DFT results

Within HSE06+D3, SrSnP2 (I-42d) is found to have a calculated energy gap of 1.62 eV.
Within DD-r2SCANH with spin-orbit coupling, ZnGa2SnN4 (P-42m) is found to have a calculated energy gap of 2.09 eV.